Computed values

C11H7N (P21), +2.25% biaxial strain in the (001) plane, other dimensions held; r²SCAN+D3(BJ); CBM effective mass 3.49 m_e
BaLa2MgS5 (I4/mcm), -2% uniaxial strain along [110]; GGA-PBEsol; CBM effective mass 0.46 m_e
Hf6N6TeS2 (P-31m); GGA-PBEsol; CBM effective mass 0.42 m_e
ZnAs2 (Pna21); HSE; CBM effective mass 0.44 m_e; vs measured: ZnAs2 (monoclinic, P21/c): electron mass 0.35 m_e
C6H5N3OSe (P21), at 6 GPa; r²SCAN+D3(BJ); CBM effective mass 3.49 m_e
1T-tin diselenide, +0.75% biaxial strain in the (10-10) plane; r²SCAN+rVV10; CBM effective mass 0.33 m_e; vs measured: unstrained SnSe2 (trigonal, P-3m1): electron mass 2.9 m_e (density-of-states)
B2SbAs (Cm); r²SCAN; CBM effective mass 0.29 m_e
Be2Zn3S3Te2 (R3m), +1.8% shear strain between [0001] and [1-100]; r²SCAN+SOC; CBM effective mass 0.23 m_e
lithium aluminate (P63/mmc), at 12 GPa; GLLB-SC; CBM effective mass 0.59 m_e
ZnCN2 (P63/mmc); GGA-PBEsol; CBM effective mass 0.46 m_e
hexaiodobenzene (C6I6); rVV10; CBM effective mass 0.59 m_e
HgCd5Se3Te3 (Pm); r²SCAN; CBM effective mass 0.05 m_e